Simulation summary

DFT-PBEsol gives V4CN3 (Pm-3m) (-3.6% uniaxial strain along [001]) (remark: doubtful) a strain energy E$_{s}$ of 28.12 meV/atom.
DFT-r2SCAN predicts that K2NiF4-type Ca$_{2}$SiO$_{4}$ (+2% (110) biaxial strain) has a strain energy E$_{s}$ of 9.729 meV/atom and an average of the two in-plane principal stresses (tension taken as positive) of 7.414 GPa.